Crystal, Case, Functional, Remark, Result
the reaction CH3CH2O* → CH3CHO* + H* on Mo(110), -, harmonic transition-state theory on RPBE//rev-vdW-DF2, -, "log10(k1/s⁻¹), forward step, T = 200 °C 4.6; log10(k1/s⁻¹), forward step, T = 300 °C 6.0; log10(k1/s⁻¹), forward step, T = 400 °C 7.0; log10 of the backward rate constant in site⁻¹ s⁻¹ at 300 °C and unit coverages 5.1"
the reaction Ru(EtCp)(dmpd)* → Ru(cyclo[C(CHCH3)CHCHCHCH])(dmpd)* + H* on Ru(0001) precovered with 5.0 O per nm², "1.59 nm² cell, dmpd: 2,4-dimethylpentadienyl", harmonic transition-state theory on r2SCAN+rVV10//rev-vdW-DF2, "the same calculation in rev-vdW-DF2 missed its lab check on clean surfaces' barriers; the barrier may be too high, as the path starts above the reactants' lowest state; may be too fast, as any rise to the separated fragments isn't counted", "log10(k1/s⁻¹), forward step, T = 200 °C 6.1; log10(k1/s⁻¹), forward step, T = 300 °C 7.2; log10(k1/s⁻¹), forward step, T = 400 °C 8.0"
SiBrN(CH3)2(ads) → N(CH3)2(ads) + SiBr(ads) on hexagonal MoSi2(10-11) (Si termination), -, harmonic transition-state theory on r2SCAN+rVV10//rev-vdW-DF2, the same calculation in rev-vdW-DF2 missed its lab check on barriers; the saddle has no imaginary mode on a rigid slab; the surface itself rearranges, "log10(k1/s⁻¹), forward step, T = 200 °C 8.5; log10(k1/s⁻¹), forward step, T = 300 °C 9.3; log10(k1/s⁻¹), forward step, T = 400 °C 9.9; log10 of the backward rate constant in site⁻¹ s⁻¹ at 300 °C and unit coverages 7.5"
reaction H2* → 2 H* on Al/Sc-terminated Al3Sc(111) precovered with 10.3 H per nm², slab cell with a surface area of 1.16 nm², harmonic transition-state theory on RPBE//rev-vdW-DF2, -, "log10(k1/s⁻¹), forward step, T = 200 °C 4.7; log10(k1/s⁻¹), forward step, T = 300 °C 6.0; log10(k1/s⁻¹), forward step, T = 400 °C 7.0; log10 of the backward rate constant in site⁻¹ s⁻¹ at 300 °C and unit coverages 6.6; log10 of the reactive uptake coefficient at 300 °C, excluding site blocking by the layer -9.6"
"surface reaction CH2C(CH2)N_ads → CH2CN_ads + CH2_ads on NiSi2(111), Si termination", -, harmonic transition-state theory on RPBE//rev-vdW-DF2, -, "log10(k1/s⁻¹), forward step, T = 200 °C -6.2; log10(k1/s⁻¹), forward step, T = 300 °C -2.7; log10(k1/s⁻¹), forward step, T = 400 °C -0.3; log10 of the backward rate constant in site⁻¹ s⁻¹ at 300 °C and unit coverages 5.0"
reaction Mo((CH3)3CN)2(HN(CH3)2)N* → Mo((CH3)3CN)2N* + HN(CH3)2* on Mo/N-terminated β-Mo2N(001), -, harmonic transition-state theory on RPBE//rev-vdW-DF2, the program warned about an electronic state, "log10(k1/s⁻¹), forward step, T = 200 °C 8.1; log10(k1/s⁻¹), forward step, T = 300 °C 8.8; log10(k1/s⁻¹), forward step, T = 400 °C 9.3; log10 of the backward rate constant in site⁻¹ s⁻¹ at 300 °C and unit coverages 1.4"
Ir(CH2CHCH2)(CH2CHCH)* → Ir(CH2CHCH2)* + CH2CHCH* on Ir(211), -, harmonic transition-state theory on optB88-vdW//rev-vdW-DF2, the same calculation in rev-vdW-DF2 missed its lab check on barriers, "log10(k1/s⁻¹), forward step, T = 200 °C 8.2; log10(k1/s⁻¹), forward step, T = 300 °C 9.1; log10(k1/s⁻¹), forward step, T = 400 °C 9.7; log10 of the backward rate constant in site⁻¹ s⁻¹ at 300 °C and unit coverages 5.5"
reaction Zn(C2H5)(acac)* → Zn(acac)* + C2H5* on Rh(111), acac: acetylacetonate, harmonic transition-state theory on optB88-vdW//rev-vdW-DF2, the same calculation in rev-vdW-DF2 missed its lab check on barriers, "log10(k1/s⁻¹), forward step, T = 200 °C 12.6; log10(k1/s⁻¹), forward step, T = 300 °C 12.6; log10(k1/s⁻¹), forward step, T = 400 °C 12.6; log10 of the backward rate constant in site⁻¹ s⁻¹ at 300 °C and unit coverages 10.6; log₁₀ of the surface reaction probability per collision from the gas phase at 300 °C 0.0"
bond scission of adsorbed CHC(CF3)O that gives CHC(CF2)O* and F* on copper (111), -, harmonic transition-state theory on r2SCAN+rVV10//rev-vdW-DF2, the same calculation in rev-vdW-DF2 missed its lab check on barriers, "log10(k1/s⁻¹), forward step, T = 200 °C 3.8; log10(k1/s⁻¹), forward step, T = 300 °C 5.4; log10(k1/s⁻¹), forward step, T = 400 °C 6.5; log10 of the backward rate constant in site⁻¹ s⁻¹ at 300 °C and unit coverages 10.5"
the reaction Nb(N(CH3)2)2* + H* → Nb(N(CH3)2)* + HN(CH3)2* on Si-terminated NbSi2(10-12), -, harmonic transition-state theory on optB88-vdW//rev-vdW-DF2, the same calculation in rev-vdW-DF2 missed its lab check on barriers, "common logarithm of the rate constant of the forward reaction in s⁻¹ per site, at 200 °C and unit coverages 1.7; common logarithm of the rate constant of the forward reaction in s⁻¹ per site, at 300 °C and unit coverages 4.1; common logarithm of the rate constant of the forward reaction in s⁻¹ per site, at 400 °C and unit coverages 5.8; log10 of the backward rate constant in site⁻¹ s⁻¹ at 300 °C and unit coverages 7.1"
Rh(CH2CHCH2)2* → Rh(CH2CHCH2)(CH2CHCH)* + H* on Al/Rh-terminated RhAl(110), -, harmonic transition-state theory on rev-vdW-DF2, this method missed its lab check on barriers, "log10(k1/s⁻¹), forward step, T = 200 °C 9.4; log10(k1/s⁻¹), forward step, T = 300 °C 10.1; log10(k1/s⁻¹), forward step, T = 400 °C 10.6; log10 of the backward rate constant in site⁻¹ s⁻¹ at 300 °C and unit coverages 4.7"
the reaction AlH(CH3)* → AlH* + CH3* on Al-terminated γ-TiAl(110), -, harmonic transition-state theory on rev-vdW-DF2, this method missed its lab check on barriers; no saddle was found on the path, "log10(k1/s⁻¹), forward step, T = 200 °C 8.2; log10(k1/s⁻¹), forward step, T = 300 °C 9.1; log10(k1/s⁻¹), forward step, T = 400 °C 9.8; log10 of the backward rate constant in site⁻¹ s⁻¹ at 300 °C and unit coverages 11.7"
"Ti(HCl)(NH)(a) → Ti(NH)(a) + HCl(a), TiN(100), N/Ti termination", -, harmonic transition-state theory on optB88-vdW//rev-vdW-DF2, "the same calculation in rev-vdW-DF2 missed its lab check on barriers; freeing the products takes more than this barrier; only an estimate, as no saddle converged; a reactant or product has no intact minimum; further bonds break past the saddle", "log10(k1/s⁻¹), forward step, T = 200 °C 9.1; log10(k1/s⁻¹), forward step, T = 300 °C 9.8; log10(k1/s⁻¹), forward step, T = 400 °C 10.3"
the reaction CH3C* → CH2C* + H* on Co(0001), -, harmonic transition-state theory on rev-vdW-DF2, this method missed its lab check on barriers, "log10(k1/s⁻¹), forward step, T = 200 °C 6.1; log10(k1/s⁻¹), forward step, T = 300 °C 7.2; log10(k1/s⁻¹), forward step, T = 400 °C 7.9; log10 of the backward rate constant in site⁻¹ s⁻¹ at 300 °C and unit coverages 8.4"
step SiH4* + Cl* → SiH3* + HCl* on Mo3Si(110) with Si termination, -, harmonic transition-state theory on rev-vdW-DF2, this method missed its lab check on barriers, "common logarithm of the rate constant of the forward reaction in s⁻¹ per site, at 200 °C and unit coverages -0.2; common logarithm of the rate constant of the forward reaction in s⁻¹ per site, at 300 °C and unit coverages 2.2; common logarithm of the rate constant of the forward reaction in s⁻¹ per site, at 400 °C and unit coverages 3.9; log10 of the backward rate constant in site⁻¹ s⁻¹ at 300 °C and unit coverages 9.2"
"N(CH3)2(ads) → CH3NCH2(ads) + H(ads) on TiSi2(111) (C54 phase, Si termination, Si precoverage 8.8 nm⁻²)", slab cell with a surface area of 1.36 nm², harmonic transition-state theory on optB88-vdW//rev-vdW-DF2, the same calculation in rev-vdW-DF2 missed its lab check on clean surfaces' barriers, "log10(k1/s⁻¹), forward step, T = 200 °C -1.7; log10(k1/s⁻¹), forward step, T = 300 °C 0.7; log10(k1/s⁻¹), forward step, T = 400 °C 2.4; log10 of the backward rate constant in site⁻¹ s⁻¹ at 300 °C and unit coverages 5.5"